Simulation summary

We ran optB88-vdW on anatase-type tin dioxide in I4<sub>1</sub>/amd (at the lattice parameters of ZrO<sub>2</sub>) and found that its direction-averaged hole mass m<sub>h</sub> (harmonic mean) is 4.709 m_e.

When LiHfPtGa in F-43m is calculated with rSCAN, the direction-averaged hole mass m<sub>h</sub> (harmonic mean) is 0.569 m_e and the 50th-percentile optical transition energy is 3.550 eV.

We ran r2SCAN on Li4In2Al2Se3S5 in P1 (-0.5% biaxial strain in the (100) plane) (remark: doubtful) and found that its direction-averaged hole mass m<sub>h</sub> (harmonic mean) is 0.682 m_e.

We ran r2SCAN on AgCuAl2S4 in I-42m (at 15 GPa) and found that its direction-averaged hole mass m<sub>h</sub> (harmonic mean) is 0.630 m_e.

When Pb<sub>5</sub>Se<sub>6</sub>Zn in C2/m (uniaxial strain ε = +2% along [001]) is calculated with PBEsol (remark: doubtful), the direction-averaged hole mass m<sub>h</sub> (harmonic mean) is 0.233 m_e.

We ran rVV10 on C<sub>6</sub>H<sub>12</sub>Te<sub>2</sub> in P-1 and found that its direction-averaged hole mass m<sub>h</sub> (harmonic mean) is 2.923 m_e.

We ran r2SCAN on HgAl4As4S in R3m (on the lattice of HgGa4As4S) and found that its direction-averaged hole mass m<sub>h</sub> (harmonic mean) is 0.267 m_e.

We ran r2SCAN+D3(BJ) on monoclinic benzene (C6H6) in P21/c (remark: doubtful) and found that its direction-averaged hole mass m<sub>h</sub> (harmonic mean) is 2.518 m_e.

When C<sub>8</sub>H<sub>2</sub>Cl<sub>4</sub>O<sub>4</sub> in C2/m is calculated with r2SCAN+rVV10, the direction-averaged hole mass m<sub>h</sub> (harmonic mean) is 4.108 m_e.

We ran rVV10 on C<sub>10</sub>H<sub>9</sub>N<sub>3</sub> in P-1 (P = 0.5 GPa) and found that its direction-averaged hole mass m<sub>h</sub> (harmonic mean) is 3.244 m_e.

When AuH<sub>2</sub>NaS<sub>2</sub> in Pm (at the lattice parameters of NaAgH<sub>2</sub>S<sub>2</sub>) is calculated with r2SCAN, the direction-averaged hole mass m<sub>h</sub> (harmonic mean) is 1.298 m_e.

When Cd<sub>2</sub>O<sub>6</sub>PSb in Cmcm is calculated with r2SCAN, the direction-averaged hole mass m<sub>h</sub> (harmonic mean) is 3.669 m_e.